We ran DFT (PBEsol) on ThCr2Si2-type BaRu2As2 and found that its DOS within ~0.2 eV of E_F is 0.354 states/eV per atom.

When Al3N2P in P3m1, trigonal is calculated with DFT (PBE), the DOS within ~0.2 eV of E_F is 0.111 states/eV per atom.

When RuTi2C2N in P-3m1, trigonal is calculated with DFT (PBEsol), the DOS within ~0.2 eV of E_F is 0.631 states/eV per atom, the Hill shear modulus is 130.2 GPa, the E_Hill is 341.3 GPa, the elastic constant C11 is 430.0 GPa, the elastic constant C12 is 232.9 GPa and the elastic constant C13 is 232.4 GPa.

When NiAgIr2 in P4/mmm (on the lattice of NiAgCu2) is calculated with DFT-LDA, the DOS within ~0.2 eV of E_F is 1.144 states/eV per atom and the largest local magnetic moment (spin contribution) is 0.000 μ_B.